Simulation summary

| crystal | space group | system | functional | remark | result | experimental value |
|---|---|---|---|---|---|---|
| Mn<sub>2</sub>FePd<sub>3</sub>Ni<sub>3</sub> intermetallic | R32 | - | r2SCAN | not the ground state | DOS within ~0.4 eV of E<sub>F</sub> 0.700 states/eV per atom; spin polarization P close to the Fermi level -55.27 %; maximum local spin moment 3.878 μ_B; FePdNi–MnPdNi mixing energy (P-6m2 endmembers as reference) 3.184 meV atom⁻¹ | - |
| chromium silver selenide CrAg<sub>3</sub>Se<sub>4</sub> | P-43m | mercury-for-silver substitution (HgAg), 1 out of 12 | PBEsol | - | DOS within ~0.4 eV of E<sub>F</sub> 0.406 states/eV per atom; spin polarization P close to the Fermi level 60.12 %; net spin magnetic moment per cell 5.098 μ_B; maximum local spin moment 1.763 μ_B | - |
| hafnium titanium telluride Hf<sub>2</sub>TiTe<sub>6</sub> | P-3m1 | - | BEEF-vdW | - | DOS within ~0.4 eV of E<sub>F</sub> 0.373 states/eV per atom | - |
| hafnium niobium platinum sulfide HfNbPtS<sub>6</sub> | P3m1 | neutral platinum antisite on the niobium site (PtNb), 36 atoms per supercell | LDA | - | DOS within ~0.4 eV of E<sub>F</sub> 0.231 states/eV per atom | - |
| platinum nickel selenide Pt<sub>3</sub>NiSe<sub>8</sub> | R-3m | gold-for-platinum substitution (AuPt), 1 out of 12 | r2SCAN+rVV10 | - | DOS within ~0.4 eV of E<sub>F</sub> 0.271 states/eV per atom | - |
| manganese tin nitride Mn<sub>3</sub>SnN | Pm-3m | - | r2SCAN | - | DOS within ~0.4 eV of E<sub>F</sub> 0.699 states/eV per atom; spin polarization P close to the Fermi level -57.66 %; maximum local spin moment 3.316 μ_B | Mn3SnN (T1 tetragonal (c/a > 1)): ordered moment 3.5 μB (for Mn, Mn(III) site, approximate, preliminary data, neutron diffraction) |
| tantalum sulfide TaS<sub>2</sub> | - | arsenic-for-sulfur substitution (AsS) in a sheet, 1 out of 24 | r2SCAN+SOC | - | DOS within ~0.4 eV of E<sub>F</sub> 0.431 states/eV per atom | - |
| Ti<sub>5</sub>InBi<sub>2</sub> intermetallic | C2/c | neutral vacant bismuth site (VBi), 32 atoms per supercell | LDA | - | DOS within ~0.4 eV of E<sub>F</sub> 1.147 states/eV per atom | - |
| scandium bismuth selenide Sc<sub>4</sub>BiSe<sub>2</sub> | P2<sub>1</sub>/m | - | PBEsol | - | DOS within ~0.4 eV of E<sub>F</sub> 0.657 states/eV per atom | - |
| lead titanium niobium oxide Pb<sub>2</sub>TiNbO<sub>6</sub> | Fm-3m | indium-for-lead substitution (InPb), 1 out of 8 | r2SCAN+SOC | doubtful | DOS within ~0.4 eV of E<sub>F</sub> 0.241 states/eV per atom | - |
| Mg<sub>2</sub>Cu<sub>2</sub>HfSiO<sub>8</sub> | C2/m | - | SOGGA | - | DOS within ~0.4 eV of E<sub>F</sub> 0.456 states/eV per atom; spin polarization P close to the Fermi level -67.23 %; maximum local spin moment 0.589 μ_B | - |
| HfTaSSe3 | P3m1 | Br substituting for S, 1 in 4 | r2SCAN+D3(BJ) | doubtful: the average over energy may be far from the value at the Fermi level itself, and can even change the other way | DOS within ~0.4 eV of E<sub>F</sub> 0.289 states/eV per atom | - |
| RuCu<sub>3</sub>Zn<sub>4</sub> intermetallic | P4/mmm | silver-for-zinc substitution (AgZn), 1 out of 16 | r2SCAN | - | DOS within ~0.4 eV of E<sub>F</sub> 0.337 states/eV per atom | - |
| Y<sub>2</sub>Pt<sub>3</sub>Cu intermetallic | P6<sub>3</sub>/mmc | - | BEEF-vdW | - | DOS within ~0.4 eV of E<sub>F</sub> 0.433 states/eV per atom | - |
| La8Ge5Sb | I-4 | neutral La interstitial, 28-atom cell | vdW-DF2 | - | DOS within ~0.4 eV of E<sub>F</sub> 0.733 states/eV per atom | - |
| tungsten molybdenum vanadium sulfide W<sub>2</sub>MoVS<sub>8</sub> | Imm2 | arsenic-for-sulfur substitution (As<sub>S</sub>) (site 3 of 4), 1 out of 16 | HSE06+D3(BJ) | doubtful: the cells may differ in a second way, such as a distortion that only some of them made, so their differences needn't come from the stated change | DOS within ~0.4 eV of E<sub>F</sub> 0.250 states/eV per atom | - |